Compound & Symmetry & System & Method & Result \\
\hline
ordered In$_{0.75}$Ga$_{0.25}$Te & Pmmm & [010] axis strained uniaxially by -2.4% & r2SCAN meta-GGA & first-shell Te bond distance (max.) 3.128 Å; mean ε$_{trans}$ 0.622 % \\
Ta$_{2}$Te$_{3}$ & C2/m & [010] axis strained uniaxially by -1% & r2SCAN+D3(BJ) & first-shell Te bond distance (max.) 2.885 Å; mean ε$_{trans}$ 0.240 % \\
copper(I) telluride & Cmcm & (010)-plane biaxial strain: -2% & r2SCAN+D3(BJ) & first-shell Te bond distance (max.) 2.544 Å; out-of-plane strain normal to (010) 2.313 % \\
Zn3Hg2S4Te & Imm2 & -0.8% biaxial strain in the (001) plane & r2SCAN meta-GGA & first-shell Te bond distance (max.) 2.782 Å; out-of-plane strain normal to (001) 1.056 % \\
Ag$_{2}$GeSiTe$_{4}$ & Fmm2 & [001] axis strained uniaxially by -1% & HSE06 hybrid DFT & first-shell Te bond distance (max.) 2.919 Å \\
PbCd2STe2 & Imm2 & +0.5% biaxial strain in the (001) plane & HSE06 hybrid DFT & first-shell Te bond distance (max.) 3.120 Å; out-of-plane strain normal to (001) -0.716 % \\
InSbTe$_{2}$ & C2/m & pressure: 2 GPa & r2SCAN meta-GGA & first-shell Te bond distance (max.) 3.427 Å; relative volume change -6.907 % \\
ordered SrSe$_{0.25}$Te$_{0.75}$ & Cmmm & [100] axis strained uniaxially by -2.4% & HSE06 hybrid DFT & first-shell Te bond distance (max.) 3.378 Å; mean ε$_{trans}$ 0.662 % \\
Cd3Zn2STe4 & Cm & at 1 GPa & HSE06 hybrid DFT & first-shell Te bond distance (max.) 2.830 Å; relative volume change -2.078 % \\
Mg3YTe4 & Cmmm & +3% biaxial strain in the (001) plane & r2SCAN meta-GGA & first-shell Te bond distance (max.) 3.152 Å; out-of-plane strain normal to (001) -1.809 % \\
PdTe$_{2}$Br$_{6}$ & P-1 & pressure: 8 GPa & rVV10 & first-shell Te bond distance (max.) 2.604 Å; relative volume change -23.31 % \\